{"compound": "reaction SbOF2⁺(g) → SbF2⁺(g) + O(g)", "method": "ωB97M-V//ωB97X-D3(BJ)", "remark": "not checked against measurements; a ground state's spin is unsure", "dissociation energy at 0 K [eV]": 0.69}
{"compound": "gas-phase dissociation TaCl5(NMe3)⁺ (in loosely held pieces) → TaCl4(NMe3) + Cl⁺", "method": "ωB97M-V//ωB97X-D3(BJ)", "remark": "not checked against measurements", "dissociation energy at 0 K [eV]": 7.92}
{"compound": "gas-phase dissociation Mo(iPrCp)2H2⁻ → Mo(iPrCp)H2 + iPrCp⁻", "method": "ωB97M-V//ωB97X-D3(BJ)", "remark": "not checked against measurements; the ion is at best metastable", "dissociation energy at 0 K [eV]": 2.84}
{"compound": "anion fragmentation (TiCl3(NCO)⁻ → TiCl3 + NCO⁻, gas phase)", "method": "ωB97M-V//ωB97X-D3(BJ)", "remark": "not checked against measurements", "dissociation energy at 0 K [eV]": 3.38}
{"compound": "the gas-phase dissociation Si(CH2Ph)Cl3⁺ → Si(CH2Ph)Cl2 + Cl⁺", "method": "ωB97M-V//ωB97X-D3(BJ)", "remark": "not checked against measurements", "dissociation energy at 0 K [eV]": 9.24}
{"compound": "gas-phase fragmentation [CuO2]⁺ (rearranged structure) → O⁺ + CuO", "method": "ωB97M-V//ωB97X-D3(BJ)", "remark": "not checked against measurements; unsure, as CCSD(T) disagrees; the double hybrid and the other functionals disagree", "dissociation energy at 0 K [eV]": 6.07}
{"compound": "gas-phase reaction TaH2F3⁻ → TaHF3⁻ + H", "method": "ωB97M-V//ωB97X-D3(BJ)", "remark": "not checked against measurements", "dissociation energy at 0 K [eV]": 2.91}
{"compound": "gas-phase reaction PbBr3⁻ → PbBr2⁻ + Br", "method": "ωB97M-V//ωB97X-D3(BJ)", "remark": "not checked against measurements", "dissociation energy at 0 K [eV]": 3.46}
{"compound": "gas-phase dissociation MgH(NHMe)⁺ → MgH⁺ + NHMe", "method": "ωB97M-V//ωB97X-D3(BJ)", "remark": "not checked against measurements", "dissociation energy at 0 K [eV]": 2.37}
{"compound": "gas-phase dissociation Ti(CH2SiMe3)Cl3⁺ → Ti(CH2SiMe3)Cl2 + Cl⁺", "method": "ωB97M-V//ωB97X-D3(BJ)", "remark": "not checked against measurements; the ion is at best metastable", "dissociation energy at 0 K [eV]": 7.83}
{"compound": "reaction PO2F⁺(g) → POF⁺(g) + O(g)", "method": "ωB97M-V//ωB97X-D3(BJ)", "remark": "not checked against measurements", "dissociation energy at 0 K [eV]": 3.79}
{"compound": "the gas-phase dissociation PCl2(SH)⁺ → PCl(SH) + Cl⁺", "method": "ωB97M-V//ωB97X-D3(BJ)", "remark": "not checked against measurements", "dissociation energy at 0 K [eV]": 7.01}
{"compound": "the gas-phase dissociation GeHCl⁺ → GeH⁺ + Cl", "method": "ωB97M-V//ωB97X-D3(BJ)", "remark": "not checked against measurements", "dissociation energy at 0 K [eV]": 2.35}
{"compound": "reaction BBr2I⁺(g) → BBrI(g) + Br⁺(g)", "method": "ωB97M-V//ωB97X-D3(BJ)", "remark": "not checked against measurements", "dissociation energy at 0 K [eV]": 6.27}
{"compound": "reaction SiHF2Br⁺(g) → SiHFBr⁺(g) + F(g)", "method": "ωB97M-V//ωB97X-D3(BJ)", "remark": "not checked against measurements", "dissociation energy at 0 K [eV]": 3.50}
{"compound": "loss of F⁻ from gaseous LiF⁻ leaving a neutral Li atom", "method": "ωB97M-V//ωB97X-D3(BJ)", "remark": "not checked against measurements", "dissociation energy at 0 K [eV]": 2.76}